formula & symmetry & case & method & result \\
\hline
ordered TiSi$_{0.75}$Ge$_{0.25}$ & P2/m, #10 & neutral Ti$_{\mathrm{Si}}$ defect (site 3 of 3), 32-atom cell & HISS & density of states within about 0.4 eV of the Fermi level 0.376 states/eV per atom \\
half-Heusler ErNiSb & - & - & mBEEF & density of states within about 0.4 eV of the Fermi level 1.412 states/eV per atom; spin polarisation near the Fermi level -93.91 %; largest spin moment on one atom 2.642 μB \\